First-principles data

According to DFT (PBE), a freestanding sheet of Nb1 Se8 W3 (using the NbW$_3$S$_8$ cell parameters) has a density of states within about 0.2 eV of the Fermi energy of 0.415 states/eV per atom. At the rev-vdW-DF2 level, Ag2 Si1 Sn1 in Pmn2$_1$, No. 31 shows a density of states within about 0.2 eV of the Fermi energy of 0.391 states/eV per atom.